Computed values

Crystal, Case, Theory, Remark, Result
adsorbate-free Rh(111), "Si atom (in BrSi; bonded to Br, and to 3 Rh of the surface) of reacted SiBr4 (split into BrSi (on Rh) and 3 × Br (on Rh)), surface coverage 1.01 nm⁻²", r2SCAN+rVV10, other products may be lower, bond length Si-Br 2.20 Å; shortest bond length Si-Rh (to the surface) 2.24 Å; longest bond length Si-Rh (to the surface) 2.34 Å; height above the adsorbate-free surface's top heavy atom 1.7 Å
adsorbate-free Ru(0001), "Si atom (in BrSi; bonded to Br, and to 3 Ru of the surface) of reacted SiBr4 (split into BrSi (on Ru) and 3 × Br (on Ru)), surface coverage 0.99 nm⁻²", r2SCAN+rVV10, other products may be lower, bond length Si-Br 2.22 Å; shortest bond length Si-Ru (to the surface) 2.34 Å; longest bond length Si-Ru (to the surface) 2.36 Å; height above the adsorbate-free surface's top heavy atom 1.7 Å